TiLi2Cs2Se4 (C222) was studied in GGA-PBEsol, where its electron effective mass m* equals 1.76 m_0.
Cd2Mg2SeTe3 (Pm) was studied in r²SCAN, where its electron effective mass m* equals 0.16 m_0.
A nanosheet of YBr3 (R-3) (layer count 4) was studied in rVV10, where its electron effective mass m* equals 1.10 m_0.
BiCa8As3O2 (Amm2) was studied in EV93, where its electron effective mass m* equals 0.28 m_0.
AlAgSTe (Cc) was studied in rMS-RPBEl, where its electron effective mass m* equals 0.17 m_0.
PtHfCa4O8 (P2/m) was studied in r2SCAN+rVV10, where its electron effective mass m* equals 1.26 m_0.
RbGeF2Cl (P2_1/m) was studied in r²SCAN (remark: doubtful), where its electron effective mass m* equals 3.23 m_0.
Within GGA-PBEsol, Cd4ZnSTeSe3 (C2) is found to have an electron effective mass m* of 0.06 m_0.
Within HISS, Fr2HgF2Cl2 (I4/mmm) is found to have an electron effective mass m* of 0.48 m_0.
Within GGA-PBEsol, Al5NP3As (Imm2) is found to have an electron effective mass m* of 0.27 m_0.
Within PBEsol+D3, Al2TeSeS3 (Cm) is found to have an electron effective mass m* of 0.24 m_0.
Within LDA, CaInO2Cl (C2/m) is found to have an electron effective mass m* of 0.39 m_0.
Within SCAN, Al2CaSe4 (I422) is found to have an electron effective mass m* of 0.41 m_0.
Within LDA, PtHf3S8 (P2/m) is found to have an electron effective mass m* of 0.66 m_0.
RbKZrCl6 (I-4) was studied in SCAN+rVV10 (remark: doubtful), where its electron effective mass m* equals 2.14 m_0.
Mo2WSn2S10 (Cm) was studied in r2SCAN+D3(BJ), where its electron effective mass m* equals 1.37 m_0.